Crystal & Space group & System & Theory & Remark & Result \\
\hline
Ta2TiVSi4 & #25 & - & HISS & doubtful: it relaxed to a cell whose proportions differ from the given one's by over 8% & electronic DOS in a window of about ±0.2 eV centered on the Fermi energy 0.293 states/eV per atom \\
ScHfB4 & Immm & - & SevenNet-l3i5 (machine-learned potential) & - & bulk modulus B 218 GPa \\
Ba2LiCu & #123 & - & GGA-PBEsol & - & electronic DOS in a window of about ±0.2 eV centered on the Fermi energy 0.942 states/eV per atom; polycrystalline shear modulus in the Voigt-Reuss-Hill approximation 9.22 GPa; E_Hill 23.15 GPa; C11 32.35 GPa; C12 9.16 GPa; C13 11.28 GPa \\
InGa5P6 & #157 & - & SCAN+rVV10 & - & atomic volume 20.9 Å3/atom \\
Na2Li2SnO4 & #12 & uniaxially strained by +3% along [100], zero transverse strain & GGA-PBEsol & - & static ε_r 8.1 \\
BaCaAuP & F-43m & - & PBEsol+D3 & - & CBM effective mass 0.12 m_0 \\
AgCs2AlF6 & Fm-3m & - & HSE06 & - & E_form -2.93 eV/atom \\
MgLuCuP2 & P3m1 & - & GGA-PBEsol & - & bulk modulus B 71 GPa \\